{"compound": "Ca3In2As4", "space_group": "C2/m", "method": "r2SCAN", "⟨d⟩ from the In site to its 4 NNs [Å]": 2.710}
{"compound": "ZnIn2SnN4", "space_group": "Pm", "method": "r2SCAN", "⟨d⟩ from the In site to its 4 NNs [Å]": 2.150}
{"compound": "In8AsP3Sb4", "space_group": "C2", "method": "r2SCAN", "⟨d⟩ from the In site to its 4 NNs [Å]": 2.709}
{"compound": "InSbSeTe2", "space_group": "C2", "method": "PBEsol", "⟨d⟩ from the In site to its 4 NNs [Å]": 2.842}
{"compound": "InB3P3As", "space_group": "Cm", "method": "r2SCAN", "⟨d⟩ from the In site to its 4 NNs [Å]": 2.394}
{"compound": "InSiGe2C3N", "space_group": "Pm", "method": "HSE06", "⟨d⟩ from the In site to its 4 NNs [Å]": 2.146}
{"compound": "GaInO3", "space_group": "P2/m", "method": "PBEsol", "⟨d⟩ from the In site to its 4 NNs [Å]": 2.036}
{"compound": "IrInS4", "space_group": "P2/m", "method": "r2SCAN", "⟨d⟩ from the In site to its 4 NNs [Å]": 2.570}
{"compound": "Ag2AlInS2Te2", "space_group": "C2", "method": "HSE06", "⟨d⟩ from the In site to its 4 NNs [Å]": 2.640}
{"compound": "In7AlAs2Sb6", "space_group": "Pm", "method": "r2SCAN", "⟨d⟩ from the In site to its 4 NNs [Å]": 2.789}